Simulation summary

gas-phase ligand exchange Sn(N(CH3)2)4 + AlH3 → SnH(N(CH3)2)3 + AlH2(N(CH3)2) / ωB97X-D3(BJ) / Sn-H distance (new bond in the first product): 1.71 Å / Sn-H Mayer bond order (new bond in the first product): 0.94 / Hirshfeld charge on the Sn in the first product: 0.60 e / Al-N distance (new bond in the second product): 1.77 Å / Al-N Mayer bond order (new bond in the second product): 1.20 / Hirshfeld charge on the Al in the second product: 0.49 e
Cu(100) (clean surface), N atom (bonded to 2 C, and to Cu of the surface) of intact adsorbed pyridine, adsorbed at an areal density of 0.99/nm² / RPBE ΔSCF on r²SCAN+rVV10 geometries (remark: its lab check passed, but had no case like this) / core-level N 1s binding energy (from the Fermi level, calibrated to one measured line): 398.01 eV
CH2CH adsorbed on Ir(111) precovered with 3.9 CH3C per nm², 1.03 nm² cell / optB88-vdW//rev-vdW-DF2 (remark: the same calculation in rev-vdW-DF2 missed its lab check on clean surfaces) / formation energy (against CH4(g) and H2(g)): 1.58 eV
Ru(dmbd)(CO)3 adsorbed on Ru(0001) precovered with 3.8 NH per nm², 1.59 nm² cell, dmbd: 2,3-dimethylbutadiene / rev-vdW-DF2 (remark: this method missed its lab check on clean surfaces) / adsorption energy (negative if bound): -3.13 eV
α-cristobalite SiO2(101) with 4.9 single Si-OH groups per nm², etch step (*O)3Si(OH) + H2O(g) + H2O(g) → (*O)2Si(OH)2 + *OH + H2O(g) (H2O breaking the Si-O back bond, with a second H2O as the proton's relay), 1.63 nm² surface cell / r²SCAN+rVV10 (remark: this method missed its lab check on barriers; a higher saddle may lie on the way) / activation barrier (from the adsorbed state): 1.71 eV / transition-state energy (relative to the separated reactants): 0.17 eV / reverse barrier (from the adsorbed products): 0.27 eV
layer of adsorbed PF3 on Mo/Si-terminated tetragonal MoSi2(110), surface cell area 1.25 nm² / harmonic free energies on r²SCAN+rVV10//rev-vdW-DF2 (remark: not checked against measurements; rough, and ignores reactions; a lower bound, as no denser layer was counted) / equilibrium coverage (200 °C, under 10 Pa of PF3): 5.6 per nm² / equilibrium coverage (300 °C, under 10 Pa of PF3): 5.6 per nm² / equilibrium coverage (400 °C, under 10 Pa of PF3): 5.6 per nm²
a-InGaZnO (In:Ga:Zn = 1:1:4), O atom (bonded to 1 In and 3 Zn; 2.83 Å from the defect) at an O vacancy (charge 0; the missing O was bonded to 1 In and 3 Zn; nearest metals Zn at 1.5 Å, Zn at 1.7 Å, In at 1.9 Å, Zn at 2.5 Å and Zn at 3.6 Å) / DFT (r2SCAN) (remark: not checked against measurements; a learned potential made the glass; with the core hole its sign may differ) / initial-state O 1s binding-energy shift (relative to its element's mean in the defect-free film): 0.33 eV / initial-state O 1s binding-energy shift (relative to the same atom without the defect): 0.28 eV
free-standing (100) slab of monoclinic (P21/c) Hf0.5Zr0.5O2 with 6 cation layers, Hf/Zr alternating plane by plane, εxx = εyy = -3%, unpassivated / r²SCAN+rVV10 (remark: not checked against measurements) / in-plane stress along the cell's 5.05 Å edge (of the equally strained bulk crystal, positive if tensile): -14.39 GPa / in-plane stress perpendicular to the cell's 5.05 Å edge (of the equally strained bulk crystal, positive if tensile): -8.28 GPa / in-plane shear stress magnitude along the cell's 5.05 Å edge (of the equally strained bulk crystal): 0.01 GPa / surface stress along the cell's 5.05 Å edge (positive if tensile): 2.31 N/m / surface stress perpendicular to the cell's 5.05 Å edge (positive if tensile): -1.08 N/m / magnitude of the shear surface stress along the cell's 5.05 Å edge: 0.01 N/m
rupture of the Si–Si bond in SiH2(SiH3)-SiH3 (a cluster representing silicon) by hydrolysis in aqueous medium with HF as promoter, 3 more waters included explicitly, 1 mol dm⁻³ etchant, proceeds directly with no adduct / PBE0-D3(BJ)/SMD//B3LYP-D4 (remark: this method missed its lab check; the change with temperature is unreliable) / log10 of the Eyring rate per bond in s⁻¹ (80 °C, 1 mol/L of etchant): -9.6
gas-phase dissociative ionization e⁻ + HfBr(NMe2)2 → HfBr(NMe2) + NMe2⁺ + 2 e⁻ / r²SCAN-D4//ωB97X-D3(BJ) (remark: not checked against measurements; the spin-orbit correction may lower a closed shell slightly too much; a ground state's spin is unsure; the ion is taken intact, though it has a lower isomer) / thermochemical threshold energy at 0 K: 12.58 eV
a free-standing (101) film of 4 cation layers cut from anatase (I41/amd) TiO2, in-plane lattice relaxed, with areas as cut, bare / r²SCAN+rVV10 (remark: this method missed its lab check) / change from the bulk in the spacing between cation layers 1 and 2 (counted from the surface, mean of both faces): 0.5 % / change from the bulk in the spacing between cation layers 2 and 3 (counted from the surface, mean of both faces): -0.2 %
diamond-cubic Ge, substitutional Sn impurity (SnGe), neutral, defect concentration 1 × 10²⁰ cm⁻³ / HSE06 (partly with r²SCAN force constants) + T-matrix and Boltzmann transport (remark: the same calculation in r2SCAN missed its lab check) / lattice thermal conductivity at 300 K (with only the defect's mass change): 58.4 W/(m K) / lattice thermal conductivity at 300 K (with only the defect's force-constant change): 62.0 W/(m K)
the aqueous cleavage of the Y-O bond of Y(OH)2(H2O)-OY(OH)2(H2O) (a cluster model of Y2O3) by HCl, 3 further explicit waters, etchant at 1 mol/L, its parts already together, a path on which the metal first binds the new group / PBE0-D3(BJ)/SMD//B3LYP-D4 (remark: this method missed its lab check; includes the metal's uptake of water; the metal may hold too few waters; forms with a further bridge, which can be much lower, were left out) / Gibbs energy of the reactant complex relative to the separated reactants (25 °C): -119.2 kJ/mol / Gibbs energy of the first transition state relative to the separated reactants (Y-Cl forms, 25 °C): -94.6 kJ/mol / Gibbs energy of the intermediate relative to the separated reactants (with the bond whole and a new group other than water on the metal, 25 °C): -111.0 kJ/mol / Gibbs energy of the second transition state relative to the separated reactants (Y-O breaks, 25 °C): -71.6 kJ/mol / Gibbs energy of the product complex relative to the separated reactants (25 °C): -80.8 kJ/mol
clean, 2×1-reconstructed (001) face of silicon, band of the antisymmetric deformation of CH3 bonded to Si (2 modes per cell) at the reacting site after the step SiH3CH3(g) → SiH2CH3* + H* (at the two atoms of one dimer (bare Si and bare Ge)), cell area 2.4 nm² / DFT (PBEsol) (remark: not checked against measurements; the product may have lower forms) / infrared intensity (per cell, field normal to the surface): 7.2 km/mol
CaRh6As4 (space group #187), r2SCAN-optimized geometry / r²SCAN + spin-orbit coupling / ballistic conductance per area (across the (0001) plane): 0.386 ×10¹⁵ S/m² / ballistic conductance per area (across the (10-10) plane): 0.378 ×10¹⁵ S/m² / ballistic conductance per area (across the (11-20) plane): 0.385 ×10¹⁵ S/m² / ballistic conductance per area (across the (10-11) plane): 0.378 ×10¹⁵ S/m²
NHN* dissociation to N2* + H* at the (111) surface of nickel / r²SCAN+rVV10//rev-vdW-DF2 (remark: not checked against measurements) / reaction energy (each species adsorbed separately): -1.26 eV